Crystal & Case & Method & Remark & Isotropic hyperfine interaction constant for the osmium-189 nucleus [MHz] \\
\hline
4H-SiC & osmium on the silicon site, 4H polytype, charge +1, spin 1/2, on the quasi-cubic site of Si, about Cs symmetry, nucleus: Os with 4 C at 1.95 to 1.98 Å, part of the defect and with the most spin & PBEsol on HSE06 geometries & transition-metal guests' couplings missed their lab check; much of the isotropic part may be the PAW potential's error; the PAW potential made test molecules' isotropic parts too large; the orbital term is left out, and may be large; the isotropic part lacks core polarization & -110 \\